DFT results

r2SCAN meta-GGA run on monoclinic BaYInO4 (space group No. 14), for T = 300 K finished: frequency below which heat is carried in 100 nm grains (50%) = 52 cm-1, frequency below which heat is carried in 100 nm grains (90%) = 200 cm-1